Calculated properties

Crystal  System  Functional  Remark  Equilibrium defect charge for any Fermi-level position in the band gap of 4H-SiC [e]
Si dangling bond (backed by three C) with added NH2 near the interface of SiO2 on the polar faces of 4H-SiC (model 3)  0.7 Å deep in 4H-SiC, interface 1, Si-face (0001) 4H-SiC/SiO<sub>2</sub>  DFT-HSE06  one site in one model; shallow levels aren't counted; a lower structure may be missing; its depth differs with its charge  0.00